DFT results

NH3-assisted hydrolysis of the Si–Ge bond in the SiGe cluster model SiH2(OH)-GeH3 in aqueous solution, 3 additional explicit H₂O, etchant at 1 mol L⁻¹, associative reaction path; r2SCAN-D4/SMD//B3LYP-D4 (remark: this method missed its lab check); free energy of the product complex with respect to the isolated reactants at 25 °C -67.5 kJ/mol
Hf-O bond breaking by H3PO4(aq) in HfO2 modeled as a Hf(OH)2F-OHf(OH)3 cluster, 3 extra explicit H2O, [etchant] = 1 M, incoming ligand coordinates to the metal first; ωB97M-V/C-PCM//B3LYP-D4 (remark: this method missed its lab check; includes the metal's uptake of water; the metal may hold too few waters; forms with a further bridge, which can be much lower, were left out); free energy of the product complex with respect to the isolated reactants at 25 °C -164.5 kJ/mol
Ge-O bond breaking by HF(aq) in GeO modeled as a Ge(OH)-OGeOH cluster, 3 additional explicit H₂O, etchant at 1 mol L⁻¹, associative reaction path; PBE0-D3(BJ)/SMD//B3LYP-D4 (remark: this method missed its lab check); free energy of the product complex with respect to the isolated reactants at 25 °C -23.4 kJ/mol
oxidative attack of H2O2 on the Al–As bond of the Al(OH)2(H2O)–AsH2 cluster model of AlAs in water, reactants plus 3 explicit H2O, etchant conc. 1 M, multistep oxidative route; r2SCAN-D4/SMD//B3LYP-D4 (remark: this method missed its lab check; includes the metal's uptake of water; the metal may hold too few waters); free energy of the product complex with respect to the isolated reactants at 25 °C -396.7 kJ/mol